Simulation summary

Crystal, Symmetry, System, Functional, Remark, Result
magnesium monoxide, -, "Mg vacancy defect (Vac_Mg), charge +1, spin 3/2, about C2v symmetry, nucleus: Mg with 6 O at 2.01 to 2.23 Å, 2.23 Å from the atom with the most spin, mean of 3 alike", r2SCAN on HSE06 geometries, "HSE06, which gave the structure, may spread the hole too far", ²⁵Mg NQCC 4.05 MHz; spin density integrated over the atom's Voronoi cell 0.005 electrons
low quartz (silicon(IV) oxide), -, "Mg incorporated on the Si sublattice (Mg_Si), charge -1, spin 1/2, about C1 symmetry, nucleus: Mg with 4 O at 1.84 to 2.01 Å, part of the defect, 2.01 Å from the atom with the most spin", r2SCAN on HSE06 geometries, "HSE06, which gave the structure, may spread the hole too far", ²⁵Mg NQCC 17.0 MHz; spin density integrated over the atom's Voronoi cell -0.008 electrons
diamond cubic Si, Fd-3m, "Mg on Si's site, charge 0, spin 1, about C3v symmetry, nucleus: Mg with 4 Si at 2.49 to 2.61 Å, part of the defect, 2.58 Å from the atom with the most spin", DD-PBE0 on HSE06 geometries, "rough, as it's sensitive to the k-mesh", ²⁵Mg NQCC -11.7 MHz
InGaZnO4, P2/m, "Mg on Zn's site next to a vacancy of Zn, Ga and Zn ordered in rows, charge -1, spin 1/2, about C1 symmetry, nucleus: Mg with 5 O at 1.98 to 2.09 Å, part of the defect, 4.02 Å from the atom with the most spin", PBEsol on HSE06 geometries, this charge is never the stable one, ²⁵Mg NQCC -4.36 MHz; spin density integrated over the atom's Voronoi cell 0.000 electrons